Simulation summary

When Zn2Te2O7 (space group P1) is calculated with r2SCAN, the O 2p orbital occupancy per atom is 5.1 and the O 2p-band center vs. VBM (occupied states) is -2.89 eV.
We ran r2SCAN on YbRhIn4 (space group Pmma) and found that its In 5s orbital occupancy per atom is 1.0, its E_F-referenced center of mass of the occupied In 5s partial DOS is -5.90 eV, its In 5p orbital occupancy per atom is 2.0 and its E_F-referenced center of mass of the occupied In 5p partial DOS is -3.25 eV.
When Na2LaCeSe4 (space group P2/m) is calculated with r²SCAN+rVV10, the Se 4p orbital occupancy per atom is 4.8 and the Se 4p-band center vs. VBM (occupied states) is -2.68 eV.
We ran r²SCAN+rVV10 on NH4TlBr3 (space group P1) and found that its Tl 6s orbital occupancy per atom is 1.6, its Tl 6s-band center vs. VBM (occupied states) is -4.58 eV, its Tl 6p orbital occupancy per atom is 0.8, its Tl 6p-band center vs. VBM (occupied states) is -2.49 eV, its N 2p orbital occupancy per atom is 4.2 and its N 2p-band center vs. VBM (occupied states) is -8.48 eV.
We ran r2SCAN on MgZn2Ga (space group P4/mmm) and found that its Zn 3d orbital occupancy per atom is 10, its E_F-referenced center of mass of the occupied Zn 3d partial DOS is -7.76 eV, its Ga 4s orbital occupancy per atom is 1.7, its E_F-referenced center of mass of the occupied Ga 4s partial DOS is -6.41 eV, its Ga 4p orbital occupancy per atom is 3.4 and its E_F-referenced center of mass of the occupied Ga 4p partial DOS is -3.39 eV.
When K2TiOS2 (space group C2/c) is calculated with r2SCAN, the K 3p orbital occupancy per atom is 6.0, the K 3p-band center vs. VBM (occupied states) is -13.12 eV, the Ti 3d orbital occupancy per atom is 2.4, the Ti 3d-band center vs. VBM (occupied states) is -2.82 eV, the O 2p orbital occupancy per atom is 4.8 and the O 2p-band center vs. VBM (occupied states) is -3.20 eV.
We ran r²SCAN+rVV10 on FrRb4Br5 (space group Immm) and found that its Rb 4p orbital occupancy per atom is 6.0, its Rb 4p-band center vs. VBM (occupied states) is -8.90 eV, its Br 4p orbital occupancy per atom is 5.8 and its Br 4p-band center vs. VBM (occupied states) is -0.48 eV.
When ScMgPtZn (space group F-43m) is calculated with r2SCAN, the Sc 3d orbital occupancy per atom is 2.2, the E_F-referenced center of mass of the occupied Sc 3d partial DOS is -2.18 eV, the Pt 5d orbital occupancy per atom is 9.2, the E_F-referenced center of mass of the occupied Pt 5d partial DOS is -3.51 eV, the Zn 3d orbital occupancy per atom is 10 and the E_F-referenced center of mass of the occupied Zn 3d partial DOS is -7.56 eV.
We ran r²SCAN+rVV10 on LaCrTe3 (space group Pnma) and found that its La 5d orbital occupancy per atom is 1.9, its La 4f orbital occupancy per atom is 0.2, its La 4f-band center vs. VBM (occupied states) is -2.09 eV, its Cr 3d orbital occupancy per atom is 4.8, its Cr 3d-band center vs. VBM (occupied states) is -2.60 eV and its Te 5s orbital occupancy per atom is 1.7.
We ran r2SCAN on AgNbMoO6 (space group P-31c) and found that its Ag 4d orbital occupancy per atom is 9.8, its Ag 4d-band center vs. VBM (occupied states) is -1.57 eV, its Nb 4d orbital occupancy per atom is 2.5, its Nb 4d-band center vs. VBM (occupied states) is -5.11 eV, its Mo 4d orbital occupancy per atom is 3.3 and its Mo 4d-band center vs. VBM (occupied states) is -5.61 eV.
When Li6Sn2O7 (space group P-1) is calculated with r2SCAN, the Sn 5s orbital occupancy per atom is 0.6, the Sn 5s-band center vs. VBM (occupied states) is -5.97 eV, the Sn 5p orbital occupancy per atom is 0.9, the Sn 5p-band center vs. VBM (occupied states) is -3.48 eV, the O 2p orbital occupancy per atom is 5.2 and the O 2p-band center vs. VBM (occupied states) is -1.69 eV.
We ran r²SCAN+U on FeMoO4F (space group C2/c) and found that its F 2p orbital occupancy per atom is 5.7 and its F 2p-band center vs. VBM (occupied states) is -2.89 eV.
When NaTlAg2Te2 (space group P-3m1) is calculated with r²SCAN+rVV10, the Tl 6s orbital occupancy per atom is 2.0, the Tl 6s-band center vs. VBM (occupied states) is -5.04 eV, the Tl 6p orbital occupancy per atom is 1.2, the Ag 4d orbital occupancy per atom is 9.9, the Ag 4d-band center vs. VBM (occupied states) is -4.29 eV and the Te 5s orbital occupancy per atom is 1.8.
We ran r²SCAN+rVV10 on C34H32N2O4 (space group P-1) and found that its C 2p orbital occupancy per atom is 2.7, its C 2p-band center vs. VBM (occupied states) is -5.38 eV, its H 1s orbital occupancy per atom is 0.6, its H 1s-band center vs. VBM (occupied states) is -6.50 eV, its O 2p orbital occupancy per atom is 4.7 and its O 2p-band center vs. VBM (occupied states) is -3.85 eV.
We ran r²SCAN+rVV10 on Cs2Hg2PdCl8 (space group C2/m) and found that its Cs 5p orbital occupancy per atom is 6.0, its Cs 5p-band center vs. VBM (occupied states) is -6.56 eV, its Hg 5d orbital occupancy per atom is 9.9, its Hg 5d-band center vs. VBM (occupied states) is -6.06 eV, its Pd 4d orbital occupancy per atom is 8.8 and its Pd 4d-band center vs. VBM (occupied states) is -1.33 eV.
When CeRhIrGe2 (space group P4/nmm) is calculated with r2SCAN, the Ir 5d orbital occupancy per atom is 8.0, the E_F-referenced center of mass of the occupied Ir 5d partial DOS is -3.03 eV, the Ge 4s orbital occupancy per atom is 1.3, the E_F-referenced center of mass of the occupied Ge 4s partial DOS is -9.29 eV, the Ge 4p orbital occupancy per atom is 2.7 and the E_F-referenced center of mass of the occupied Ge 4p partial DOS is -3.69 eV.
We ran r²SCAN+rVV10 on Ba2SmInS5 (space group Cmc21) and found that its Ba 5p orbital occupancy per atom is 6.0, its Ba 5p-band center vs. VBM (occupied states) is -11.62 eV, its Sm 5d orbital occupancy per atom is 1.8, its In 5s orbital occupancy per atom is 0.9, its In 5s-band center vs. VBM (occupied states) is -6.04 eV and its In 5p orbital occupancy per atom is 1.6.
When CaCo2Mn4O12 (space group C2) is calculated with r²SCAN+U+rVV10, the Co 3d orbital occupancy per atom is 7.2, the Co 3d-band center vs. VBM (occupied states) is -2.14 eV, the Mn 3d orbital occupancy per atom is 4.8, the Mn 3d-band center vs. VBM (occupied states) is -4.15 eV, the O 2p orbital occupancy per atom is 4.9 and the O 2p-band center vs. VBM (occupied states) is -3.31 eV.
When C2PCl9 (space group R-3m) is calculated with r²SCAN+rVV10, the C 2p orbital occupancy per atom is 2.9, the P 3p orbital occupancy per atom is 2.5, the Cl 3p orbital occupancy per atom is 5.1 and the Cl 3p-band center vs. VBM (occupied states) is -2.21 eV.
We ran r2SCAN on MgCrTeO6 (space group P-31c) and found that its Cr 3d orbital occupancy per atom is 3.9, its E_F-referenced center of mass of the occupied Cr 3d partial DOS is -2.76 eV, its Te 5s orbital occupancy per atom is 0.7, its E_F-referenced center of mass of the occupied Te 5s partial DOS is -10.29 eV, its Te 5p orbital occupancy per atom is 1.2 and its E_F-referenced center of mass of the occupied Te 5p partial DOS is -6.33 eV.
When thortveitite-type indium disilicate is calculated with r2SCAN, the In 5s orbital occupancy per atom is 0.5, the In 5s-band center vs. VBM (occupied states) is -5.07 eV, the In 5p orbital occupancy per atom is 0.7, the In 5p-band center vs. VBM (occupied states) is -3.33 eV, the Si 3p orbital occupancy per atom is 0.9 and the Si 3p-band center vs. VBM (occupied states) is -4.01 eV.
When Sr2NpZrS6 (space group P21/c) is calculated with r²SCAN+rVV10, the Np 6d orbital occupancy per atom is 2.4, the Np 5f orbital occupancy per atom is 3.9, the Np 5f-band center vs. VBM (occupied states) is -0.70 eV, the Zr 4d orbital occupancy per atom is 2.6, the S 3p orbital occupancy per atom is 4.8 and the S 3p-band center vs. VBM (occupied states) is -2.07 eV.
When Bi3SbSe3 (space group P21/m) is calculated with r²SCAN+rVV10, the Bi 6s orbital occupancy per atom is 1.9, the Bi 6s-band center vs. VBM (occupied states) is -10.61 eV, the Bi 6p orbital occupancy per atom is 2.5, the Sb 5s orbital occupancy per atom is 1.7, the Sb 5s-band center vs. VBM (occupied states) is -8.82 eV and the Sb 5p orbital occupancy per atom is 3.5.
When Ta4AlC2 (space group Cmcm) is calculated with r2SCAN, the Ta 5d orbital occupancy per atom is 3.9, the E_F-referenced center of mass of the occupied Ta 5d partial DOS is -3.33 eV, the Al 3p orbital occupancy per atom is 2.3, the E_F-referenced center of mass of the occupied Al 3p partial DOS is -3.34 eV, the C 2p orbital occupancy per atom is 3.3 and the E_F-referenced center of mass of the occupied C 2p partial DOS is -4.82 eV.